Simulation summary

compound, space group, method, ρ_calc [g/cc], formation energy with respect to competing phases [meV/atom], DOS at EF [per eV per atom]
Y3Fe4Ni2Ge6, I4/mmm, DFT-PBEsol, 7.42, 5, 0.73